DFT results

DFT-LDA predicts that an ultrathin sheet of Bi2Se2Te has a calculated band gap of 1.09 eV.
GGA-PBEsol gives ScZn2 (I4/mmm) a calculated band gap of 0.00 eV.
MACE-MPA-0 (machine-learned potential) gives Rh3Si2 (P-3m1) ((10-10) in-plane biaxial strain of -1.5%) an energy relative to the unstrained cell of 6.276 meV/atom and a mean in-plane stress, positive in tension of -4.857 GPa.
GGA-PBE predicts that SiC (P63/mmc) (remark: doubtful: it includes the strain energy of another functional's geometry) has an energy relative to the P63mc (form 1) structure of 833.6 meV/atom.
GGA-PBE predicts that BaCoGe2 (Pnma) has a lattice constant a of 7.466 Å, a lattice constant b of 4.060 Å and a lattice constant c of 12.58 Å.
PET-OMAD-S (machine-learned potential) predicts that TiNb2Si6 (C222) has a formation energy of -0.66 eV per atom.
GGA-PBE predicts that AuCu3-type YSn3 (Pm-3m) (-3.6% uniaxial strain along [111]) (remark: without LO-TO splitting) has a highest zone-center phonon frequency of 156 cm⁻¹.
vdW-DF-cx predicts that Na2CdSnS4 (I-42m) has a hole mass (harmonic mean over directions) of 0.817 m_e.
PET-OMat-S (machine-learned potential) gives L12 ScIn3 (uniaxially strained by -2.4% along [111]) a lowest optical phonon at the zone centre (negative if imaginary) of 84.41 cm⁻¹.
rigid-ion Morse (force field) predicts that TiSiO4 (I41md) has a volume of 9.4 Å³ per atom.
optB88-vdW gives MoSTe (R3m) ((0001) in-plane biaxial strain of -1.6%) a calculated band gap of 0.52 eV.
GGA-PBEsol gives InAlNSb (P3m1) a formation energy of -0.01 eV per atom.